Simulation summary

Formula; Case; Functional; Remark; Result
amorphous InGaZnO₄ cooled from the melt at 270 K/ps; "O atom (of a hydroxyl; neighbours Ga at 1.85 Å (which has 4 O), Zn at 2.00 Å (4 O); H at 0.974 Å; 0.97 Å from the defect) at interstitial H (charge +1; as a hydroxyl; nearest metals Ga at 2.4 Å, Zn at 2.5 Å, Ga at 3.2 Å, Ga at 3.3 Å and In at 3.4 Å), broadening width 1 eV, energies corrected to reproduce the experimental peak in ZnO"; r²SCAN with a full core hole; "not checked against measurements; a learned potential made the glass"; O K-edge XANES peak cross-section (only peak) 1.83 Mb
Ta-terminated (0001) face of θ-TaN; ordered monolayer of the amine C10H6F17N (R-NH2 → RNH2*, R = 1H,1H,2H,2H-perfluorodecyl), 2-molecule cell, 3.84 molecules/nm²; rev-vdW-DF2; "this kind of calculation missed its lab check; such tilts were far too large"; mean chain tilt from the substrate normal 16.5 degrees